transition-state theory on PBEsol with r²SCAN+rVV10's prefactor predicts that an isolated Sb adatom at the A-type step (square microfacet) of Au(111) (remark: the same calculation in r2SCAN+rVV10 missed its lab check on barriers; the prefactor is assumed, and may be tenfold off) has a rate per path of descending the step by exchange (25 °C) of 9.6e+10 s⁻¹.
r²SCAN ΔSCF on r²SCAN+rVV10 geometries predicts that a C atom (in C8H19HfN2; bonded to H, N, C and Hf) of the adsorbed product of the step O-Hf(NEt2)3* → O-Hf(NEt2)(NEtCHMe)* + HNEt2 (earlier: Hf(NEt2)4 binds at O-H and loses NEt2 as HNEt2) on α-cristobalite SiO2(101) surface with 4.9 single silanol groups per nm² (adsorbate coverage of 0.61 per nm²) (remark: not checked against measurements; the product may have lower forms) has a core-level C 1s binding-energy shift (relative to C bonded to 2 H, N and C in gaseous Hf(NEt2)4, a mean over 8 such atoms) of -1.89 eV, an initial-state part of the C 1s shift (relative to C bonded to 2 H, N and C in gaseous Hf(NEt2)4, a mean over 8 such atoms) of -0.89 eV and a final-state (screening) part of the C 1s shift (relative to C bonded to 2 H, N and C in gaseous Hf(NEt2)4, a mean over 8 such atoms) of -1.00 eV.
ωB97M-V/C-PCM//B3LYP-D4 gives the aqueous cleavage of the Ge-Ge bond of Ge(OH)2F-GeH3 (a cluster model of germanium) by HF2⁻ (3 further explicit waters, etchant at 1 mol/L, associative path) (remark: this method missed its lab check; the vibrations don't confirm a saddle) a Gibbs energy of the first transition state relative to the separated reactants (Ge-F forms, 25 °C) of 22.8 kJ/mol.
HSE06 predicts that the N_2O≡Si• dangling bond with added Br, near the Si4O5N2/Si(001) interface (4.1 angstroms inside the Si4O5N2 (amorphous) from interface 1) (remark: one site in one model) has a net spin moment (charge state 0) of 0.00 μB, a length of the Br atom's shortest bond, to Si (charge state 0) of 2.263 Å and an intrinsic atomic orbital (IAO) charge of the Br atom (charge state 0) of -0.23 e.
r²SCAN on HSE06 geometries predicts that the complex formed by a La-on-Hf substitution and a S-on-O substitution in monoclinic HfO2 in P2_1/c (charge 0, spin 1/2, on the O site with 3 Hf at a mean 2.08 Å, about C1 symmetry, nucleus: O with 3 Hf at 2.06 to 2.24 Å and 1 S at 2.32 Å, 2.32 Å from the atom with the most spin) (remark: this charge is never the stable one) has a quadrupole coupling eQVzz/h of ¹⁷O of -3.33 MHz and a net spin on the atom (in its Voronoi cell) of 0.288 electrons.
HSE06 on r²SCAN geometries gives an O atom (bonded to 1 In, 1 Ga and 2 Zn; 2.51 Å from the defect) at an O vacancy holding one H (charge -1; as H on metal; the missing O was bonded to 1 In, 1 Ga and 2 Zn; nearest metals Zn at 1.6 Å, Zn at 1.8 Å, Ga at 2.2 Å, In at 2.3 Å and Zn at 2.6 Å) in a-InGaZnO (In:Ga:Zn = 1:3:6) (remark: such values missed their lab check; a learned potential made the glass; it may ionize in a larger cell; metals trap two of the electrons, and in HSE06 such forms are almost never as stable as charge +1) a quadrupole coupling C_Q of ¹⁷O of 2.96 MHz.
PBEsol on HSE06 geometries gives the complex formed by Au on a lattice site and the Mn interstitial in Si (charge +1, spin 3/2, about C3v symmetry, nucleus: Si with 4 Si at 2.35 to 2.37 Å, 6.08 Å from the atom with the most spin, mean of 6 alike) (remark: may be spin-contaminated; sensitive to the k-mesh; the isotropic part lacks core polarization) an isotropic ²⁹Si hyperfine coupling a of 2.89 MHz and an axial ²⁹Si hyperfine coupling b (A∥ = a + 2b) of 0.81 MHz.
harmonic transition-state theory on RPBE//rev-vdW-DF2 gives the reaction Al(Me-amd)(CH3)2* → Al(CH3)2* + Me-amd* on Al-terminated Ni2Al3(10-11) (Me-amd: N,N'-dimethylacetamidinate) a log10 of the forward rate constant in s⁻¹ (200 °C) of 10.3, a log10 of the forward rate constant in s⁻¹ (300 °C) of 10.9, a log10 of the forward rate constant in s⁻¹ (400 °C) of 11.3, a log10 of the backward rate constant in s⁻¹ (300 °C, per site at unit coverages) of 4.3 and a log10 of the reaction probability per collision from the gas (300 °C) of -6.4.
PBEsol ΔSCF on r²SCAN+rVV10 geometries gives a Ta atom (in Cl4Ta; bonded to 4 Cl, and to 2 O of the surface) of the adsorbed product of the step O-H* + TaCl5 → O-TaCl4* + HCl on hydroxylated monoclinic ZrO2(-111), with 4.5 bridging OH per nm² (coverage 0.75 per nm²) (remark: not checked against measurements; the product may have lower forms; less sure for a transition metal in a compound) a core-level Ta 4f7/2 binding-energy shift (relative to Ta bonded to 5 Cl in gaseous TaCl5) of -2.83 eV.
detailed balance with unit sticking on RPBE//rev-vdW-DF2 gives P(CH3)3 on the Al/Cu-terminated (101) facet of the θ phase of CuAl2 (remark: the same calculation in rev-vdW-DF2 missed its lab check on binding energies) a log10 of the desorption rate constant in s⁻¹ (200 °C) of 12.3, a log10 of the desorption rate constant in s⁻¹ (300 °C) of 13.0 and a log10 of the desorption rate constant in s⁻¹ (400 °C) of 13.4.
HISS gives an Al3-coordinated Se that takes the place of an N dangling-bond atom near the interface of Al2O3 deposited on Al0.25Ga0.75N(0001) (depth 1.3 Å in the Al0.25Ga0.75N, N-polar (000-1) face against Al2O3, interface 2) (remark: one site in one model; a metastable level in HSE06; the carrier is trapped on other atoms nearby; the same calculation in HSE06 missed its lab check) a transition level above valence band of Al0.25Ga0.75N (+1/0) of 1.14 eV.
HSE06-D3(BJ)//r²SCAN+rVV10 with a CCSD(T) cluster correction predicts that the etch step (*N)2(*NH)SiH + HF(g) + HF(g) → (*N)(*NH)SiHF + *NH + HF(g) (HF breaking the Si-N back bond (to *N), with a second HF as the proton's relay) on β-Si3N4(0001) with 6.0 Si-H and 6.0 NH per nm² (1.50 nm² cell) (remark: r2SCAN+rVV10 missed its lab check on barriers; a better way to the gas may need less) has an overall barrier (largest rise from any state to a later one, desorption included) of 0.90 eV.
HSE06 on r²SCAN geometries gives In substituting for Cd at the Cd core of a 30° Shockley partial in CdTe in F-43m (Burgers vector 1/6⟨112⟩, line along ⟨110⟩, glide plane (111), core structure: glide set, unreconstructed, one defect per 18.5 Å of line) (remark: not checked against measurements) a most stable charge state (at the core, Fermi level at mid-gap) of 1 e and a most stable charge state (in the bulk, Fermi level at mid-gap) of 1 e.
r²SCAN on r²SCAN+rVV10 geometries predicts that a surface Al atom (bonded to 3 O, and to Cl of the adsorbate; 0.2 Å below the adsorbate-free surface's top heavy atom) beside intact adsorbed BCl3 on bare amorphous Al2O3 (coverage 0.90 per nm²) (remark: one small patch, and a learned potential made the glass; at best metastable, as a reacted form is lower; a bond of the surface opens) has a Bader charge of Al (ground state) of 2.46 e and a Bader charge of Al (with the core hole, counting its charge) of 2.85 e.
transition-state theory on r²SCAN+rVV10 gives the reaction SbH* → Sb* + H* (decomposition of an adsorbed fragment; the group's H moves to a surface Si atom that is two bonds from its site) bridging the two atoms of one dimer (Si and Si) on otherwise clean pseudomorphic Si0.5Ge0.5(001)-2×1 on Si (−2.0% in-plane strain) (2.36 nm² supercell) (remark: this method missed its lab check on barriers; one random arrangement of the alloy) a log10 of the rate constant of crossing the barrier in s⁻¹ (400 °C) of 10.5, a log10 of the rate constant of crossing the barrier in s⁻¹ (600 °C) of 11.0, a log10 of the rate constant of crossing the barrier in s⁻¹ (800 °C) of 11.3 and a log10 of the rate constant of crossing the barrier in s⁻¹ (1000 °C) of 11.5.
HSE06 on r²SCAN geometries predicts that an O atom (bonded to 3 Ga; 3.57 Å from the defect) at an O vacancy holding one H (charge -1; as H on metal; the missing O was bonded to 1 Ga and 3 Zn; nearest metals Ga at 1.6 Å, Zn at 1.8 Å, Zn at 2.1 Å, Zn at 2.7 Å and Ga at 3.2 Å) in amorphous Ga-Zn oxide (Ga:Zn = 1:5) (remark: such values missed their lab check; a learned potential made the glass; metals trap two of the electrons, and in HSE06 such forms are almost never as stable as charge +1) has a quadrupole coupling C_Q of ¹⁷O of 4.71 MHz.
r2SCAN gives an O atom (bonded to 3 Ga; 2.90 Å from the defect) at an O vacancy (charge +2; the missing O was bonded to 3 Ga; nearest metals Ga at 1.7 Å, Ga at 2.1 Å, Ga at 2.8 Å, Ga at 3.1 Å and Ga at 3.6 Å) in am-Ga2O3 (remark: such values missed their lab check; a learned potential made the glass; includes a lasting rearrangement of the glass) a quadrupole coupling C_Q of ¹⁷O of 4.39 MHz and a field-gradient asymmetry η of 0.53.
r²SCAN on HSE06 geometries gives an Au-on-Ga substitution in GaAs (charge +1, spin 3/2, about C3v symmetry, nucleus: As with 3 Ga at 2.45 to 2.46 Å and 1 Au at 2.52 Å, 2.52 Å from the atom with the most spin, mean of 3 alike) (remark: the ground state is unsure; rough, as it's sensitive to the k-mesh) a quadrupole coupling eQVzz/h of ⁷⁵As of 34.9 MHz.
r²SCAN+rVV10 gives Ni at the coincidence interface of Mo(110) with two sheets of graphene (one solute atom per 1.12 nm², matched at 16:22 surface cells, rotated by 6.2°, graphene strained by -0.1% and -2.6%) (remark: the same calculation in r2SCAN missed its lab check; an idealized interface, with no sites tried inside the graphene) a Rice-Wang change in the work of separation per solute atom (negative if embrittling) (solute on the Mo fracture surface) of 0.16 eV and a change in the work of separation per area (solute on the Mo fracture surface) of 0.02 J/m².
ωB97M-V/C-PCM//B3LYP-D4 gives the aqueous cleavage of the Si-O bond of Si(OH)3-OH by water (helped by NH4⁺) (associative pathway, 3 additional explicit waters, etchant concentration 1 mol/L) (remark: this method missed its lab check; in ωB97M-V/SMD it lies below a neighboring minimum, so is no barrier from that side) a Gibbs energy of the first transition state relative to the separated reactants (Si-O forms and H transfer, 25 °C) of 97.1 kJ/mol and a Gibbs energy of the second transition state relative to the separated reactants (Si-O breaks and H transfer, 25 °C) of 95.9 kJ/mol.
r²SCAN+rVV10 gives the N interstitial in 2H-MoTe2 in P6_3/mmc a Bader charge of the N atom (defect charge +1) of -1.10 e, a Bader charge of the N atom (defect charge 0) of -1.13 e and a Bader charge of the N atom (defect charge -1) of -1.35 e.
r²SCAN+rVV10 predicts that a gain peak (mostly the rock of CH3 bonded to N; the lower in wavenumber of 2 such) in the infrared difference spectrum (after less before, reacting groups only, field normal to the surface, 20 cm-1 line width) of the step Ti(NMe2)4 → Ti(NMe2)3* + NMe2* on pristine Ir(111) (1.0 nm² surface cell) (remark: not checked against measurements; the product may have lower forms) has an infrared intensity gained (per cell, as that of one line of the same height) of 1.2 km/mol.
r²SCAN ΔSCF predicts that a W atom (bonded to 1 O at 2.24 Å and 10 W at 2.65 to 3.28 Å; bonded to the added W; in the electrode's outer plane) at W on Al's site (2.4 Å into the amorphous Al2O3 from the electrode's outer plane) in a stack of amorphous Al2O3 layer between (110)-oriented tungsten electrodes with an additional 6.2 oxygen atoms per square nanometre (remark: atoms' shifts narrowly missed their lab check; one small model of the interface; the stack has a lower, rebuilt form; includes a wider rearrangement of the stack) has a core-level W 4f7/2 binding energy (from the Fermi level, calibrated to one measured line) of 31.17 eV and a core-level W 4f binding-energy shift (relative to the mean line inside the electrode without the defect) of 0.05 eV.
ωB97M-V/SMD//B3LYP-D4 with no outer waters predicts that aqueous [Ba(H2O)9]²⁺ (tricapped trigonal prismatic, singlet) has an intrinsic atomic orbital charge on Ba of 1.83 e, a mean intrinsic atomic orbital charge per water ligand of 0.02 e and an intrinsic atomic orbital charge on the most positive H of 0.421 e.